Simulation summary

optB88-vdW//rev-vdW-DF2 gives the surface reaction CHCHCHCCH(ad) → CHCHCCH(ad) + CH(ad) on Si-terminated MoSi2(10-11) (hexagonal phase) (remark: the same calculation in rev-vdW-DF2 missed its lab check) an intrinsic activation energy of the surface step, from the adsorbed reactant of 1.34 eV.
transition-state theory on ωB97M(2)//PBE0-D3(BJ) predicts that the gas-phase reaction Te(OMe)2 → TeH(OMe) + HCHO (remark: not checked against measurements) has a log10 of the first-order rate coefficient at the high-pressure limit, in s⁻¹, at 200 °C of -8.5, a log10 of the first-order rate coefficient at the high-pressure limit, in s⁻¹, at 300 °C of -4.7 and a log10 of the first-order rate coefficient at the high-pressure limit, in s⁻¹, at 400 °C of -2.0.
r²SCAN with a full core hole gives an O atom (neighbours Ga at 2.01 Å (which has 6 O), In at 2.17 Å (6 O), Zn at 2.22 Å (5 O), In at 2.26 Å (5 O)) in amorphous oxide with a metal composition of In:Ga:Zn = 2:1:2 (defect-free, quenched sample 4, 1 eV broadening, energy scale calibrated to ZnO's measured peak) (remark: such values missed their lab check; a learned potential made the glass) an onset energy of the oxygen K-edge NEXAFS spectrum at the 0.25 Mb level of 531.48 eV, an E_centroid (O K-edge XAS, 528–548 eV) of 538.25 eV, a photon energy of the 1st of 3 absorption maxima at the oxygen K edge of 534.4 eV, an absorption peak position E_peak at the O K edge (peak 2 of 3) of 539.3 eV and an energy of the 3rd of 3 absorption maxima at the oxygen K edge of 545.9 eV.
r²SCAN-D4//ωB97X-D3(BJ) gives the gas-phase dissociative ionization e⁻ + SiCl2(NEtMe) → SiCl(NEtMe)⁺ + Cl + 2 e⁻ (remark: not checked against measurements) a thermodynamic threshold energy at 0 K of 11.08 eV.
ωB97M-V//ωB97X-D3(BJ) predicts that gaseous Pd(O2CH)2⁺ (cation of: bis(formato)palladium) has a ground-state multiplicity of 2.
ωB97M-V/C-PCM//B3LYP-D4 predicts that the H3O⁺-promoted hydrolysis of the Si–N bond of the Si3N4 model cluster Si(NH2)3-NHSi(NH2)3 in water (3 further explicit waters, etchant at 1 mol/L, a second alternative to the lowest path found, associative path) (remark: this method missed its lab check; ωB97M-V's Si-N barriers are far below those from measured etch rates) has a ΔG‡ at 25 °C (maximum rise in G from the reactants or any prior minimum) of 70.7 kJ mol⁻¹.
a collision-limit estimate on ωB97M-V//PBE0-D3(BJ) with Lindemann falloff predicts that the gas-phase reaction Pt(MeCp)(CH3)3 → Pt(CH3)3 + MeCp (remark: not checked against measurements) has a log10 of the upper-bound rate coefficient in s⁻¹ (300 °C, 100 Pa N2 buffer gas) of -6.3.
r²SCAN+SOC gives Pd2Be in I4/mmm (remark: not checked against measurements) a squared Drude plasma frequency (ħω_p)² along a of 53.7 eV² and a squared Drude plasma frequency (ħω_p)² along c of 42.8 eV².
rev-vdW-DF2 predicts that the surface reaction cyclo[CH2CHCHCHCHCHCHCH](ads) → cyclo[CHCHCHCHCHCHCHCH](ads) + H(ads) on Cu(111) (remark: not checked against measurements) has a surface reaction energy ΔE, each adsorbate in its own cell of -0.12 eV.
optB88-vdW on rev-vdW-DF2 geometries predicts that an ordered monolayer of the amine C10H6F17N (R-NH2 → RNH2*, R = 1H,1H,2H,2H-perfluorodecyl) on unmodified HfO2(001) in the monoclinic phase (remark: not checked against measurements; a small difference, which magnifies errors; at one density or more, includes a rearrangement of the surface) has a ΔE_rxn per additional molecule for a coverage change from 1.90 to 2.53 nm⁻² (exothermic if negative) of -3.4 eV and a ΔE_rxn per additional molecule for a coverage change from 2.53 to 3.79 nm⁻² (exothermic if negative) of -2.5 eV.
r²SCAN ΔSCF on r²SCAN+rVV10 geometries gives a C atom (in C5MoO5; bonded to O and Mo, and to Co of the surface) of reacted Mo(CO)6 (split into C5MoO5 (on Co) and CO (on Co)) on bare (0001)-oriented cobalt surface (coverage 1.19 per nm²) (remark: its lab check passed, but had no case like this; other products may be lower) a binding energy of the C 1s photoemission line (zero at the Fermi level, calibrated using one measured line) of 285.62 eV.
r²SCAN+rVV10 gives Rh grown pseudomorphically on Cu(110) (3 monolayers) a work function of 4.81 eV, a shortest distance between the first layer and substrate Cu atoms of 2.58 angstrom, a q_Bader per atom (first layer) of -0.13 e, a magnitude of the topmost atomic layer's Hirshfeld magnetic moment per atom (spin only) of 0.43 Bohr magnetons and a first moment of the top layer's d-projected DOS relative to EF of -1.89 eV.
rev-vdW-DF2 predicts that Ru(C6H6)(chd) adsorbed on Ru(0001) precovered with 2.5 CN per nm² (1.59 nm² cell, chd: 1,3-cyclohexadiene) has a shortest C-Ru distance (adsorbate C, surface Ru) of 2.28 angstrom, a longest Ru–C bond in the adsorbed species of 2.31 angstrom and a longest carbon-carbon bond length in the adsorbate of 1.54 angstrom.
PBEsol ΔSCF on r²SCAN geometries predicts that an O atom (bonded to 3 Zr at 2.06 to 2.21 Å; 4.3 Å into the amorphous ZrO2 from the electrode's outer plane) in a stack of TiN(001)/a-ZrO2/TiN(001) stack (remark: atoms' shifts narrowly missed their lab check; one small model of the interface; the stack has a lower, rebuilt form; the shift's zero is unsure by a few tenths of an eV) has an O 1s peak shift toward higher binding energy from the average position in a-ZrO2 at 3 to 5.5 Å from the metal surface of 0.08 eV, an initial-state O 1s core-level BE shift (zero at the mean line 3–5.5 Å from the metal in amorphous ZrO2) of 0.05 eV and a core-hole screening contribution to the O 1s shift with respect to the average line in the amorphous ZrO2 between 3 and 5.5 Å from the metal of 0.03 eV.
r2SCAN predicts that tetragonal SnO2 (P42/mnm) with 4.17% of the Sn atoms replaced by Ta (1.1×10²¹ cm⁻³) (periodic array of neutral dopants, at the undoped r2SCAN lattice) (remark: not checked against measurements) has an average relative change in lattice parameter for an unconstrained cell of 0.205 %, a Δc/c upon cell relaxation of 0.189 %, a fractional change in lattice spacing normal to c if the supercell were relaxed of 0.213 %, a fractional lattice constant change divided by dopant number density of 1.79 Å^3 and a calculated strain-induced band-gap shift (dopant lattice strain only) of -0.071 eV.
r2SCAN gives an O atom (neighbours Ga at 1.78 Å (which has 4 O), Ga at 1.79 Å (3 O); 2.83 Å from the defect) at interstitial H (charge -1; as H on metal; nearest metals Ga at 1.6 Å, Ga at 3.3 Å, Zn at 3.5 Å, Zn at 3.5 Å and Ga at 3.6 Å) in amorphous InGaZnO4 of low density (4.75 g/cm³) (remark: not checked against measurements; a learned potential made the glass; usually not the lowest form at this charge; includes a lasting rearrangement of the glass; without the cell's charged background, about 0.2 eV higher per unit of positive charge; with the core hole its sign may differ) an initial-state O 1s core-level binding energy shift relative to the O average in the defect-free film of -1.53 eV and a ΔEB(O 1s, initial state) with respect to the same site in the defect-free cell of -0.86 eV.
rev-vdW-DF2//r²SCAN+rVV10 gives acetylacetone (enol) adsorbed on amorphous Al2O3 with 7.2 F per nm² (coverage 0.90 per nm², intact) (remark: not checked against measurements; one small patch, and a learned potential made the glass; the surface is metastable, as it has a lower form) an Ead (negative values indicate attraction to the surface) of -1.78 eV.
r²SCAN with HSE06 band edges + a hydrogenic model with r²SCAN's band mass gives germanium at the indium position (GeIn) in ordered In0.125Al0.875N in Cm (an ordered alloy, with chemical potentials relative to the elements of -0.1 eV for Ge and 0 eV for In) (remark: not checked against measurements) a defect formation energy ΔHD,q (q = 0, EF = EV) of 1.01 eV.
ωB97M-V//r²SCAN+rVV10 gives the reaction O-H* + GaEt3 → O-GaEt2* + C2H6 (first ligand exchange) on hydroxylated β-Ga2O3(010) with 5.8 terminal and 5.8 bridging OH/nm² (1.37 nm² cell) (remark: not checked against measurements) a precursor-state adsorption energy before reaction (negative = bound) of -1.32 eV, a ΔE_rxn from the separated reactants to the separated products of -1.81 eV, a reaction energy at the most stable site found, from separated reactants to separated products of -2.25 eV, a pre-desorption reaction energy, from separated reactants to adsorbed products of -2.12 eV and a desorption energy E_des (gaseous product) of 0.31 eV.
HSE06 gives sulfur at the oxygen position (SO) in c-indium(III) oxide (net spin 0 μB at charge +2 and 1 μB at charge +1) (remark: one charge is never the lowest (negative U); the host also self-traps holes; such barriers missed their lab check, and real ones can be far lower) a hole capture barrier Eb (classical, CCD, initial charge state q = +1) of 0.02 eV.
PBEsol + defect scattering theory predicts that boron in an interstitial position (B_i) in nickel disilicide in Fm-3m (remark: not checked against measurements; the real crystal may never be dilute in its defects) has a Δρ0/c in the dilute limit of 8.39 μΩ cm per at.%.
LAK on r²SCAN geometries predicts that an H atom (neighbours In at 1.83 Å (which has 4 O), In at 2.31 Å (5 O); nearest O at 2.67 and 2.77 Å) at an O vacancy holding one H (charge +1; as H on metal; the missing O was bonded to 3 In and 1 Zn; nearest metals In at 2.0 Å, Zn at 2.5 Å, In at 2.6 Å, In at 2.8 Å and In at 3.0 Å) in amorphous indium zinc oxide with an atomic In:Zn ratio of 5:1 (remark: such values missed their lab check, which had only other elements; a learned potential made the glass) has an electric quadrupole coupling constant C_Q of the ²H nucleus of 0.041 MHz and an asymmetry parameter of the nuclear quadrupole interaction of 0.49.
HSE06 on r²SCAN geometries predicts that a Zn atom (bonded to 2 O and 1 H; to 4 O without the defect; 1.64 Å from the defect) at interstitial H (charge -1; as H on metal; nearest metals Zn at 1.6 Å, Zn at 1.6 Å, Zn at 2.6 Å, Zn at 2.8 Å and Zn at 3.5 Å) in amorphous gallium zinc oxide with an atomic Ga:Zn ratio of 1:2 (remark: such values missed their lab check; a learned potential made the glass; usually not the lowest form at this charge; includes a lasting rearrangement of the glass) has a ⁶⁷Zn C_Q of 57.8 MHz.
harmonic transition-state theory on r²SCAN+rVV10//rev-vdW-DF2 predicts that the conversion of adsorbed cyclo[CCCHCHCHCHCHCH] into adsorbed CHCHCHCHCCCHCH on the Si-terminated (011) face of IrSi (axis order b < a < c) (remark: the same calculation in rev-vdW-DF2 missed its lab check on barriers) has a log10 k_fwd (s⁻¹) at 200 °C of -1.3, a log10 k_fwd (s⁻¹) at 300 °C of 1.3, a log10 k_fwd (s⁻¹) at 400 °C of 3.2 and a base-10 logarithm of the reverse reaction rate constant in s⁻¹ at 300 °C of -4.7.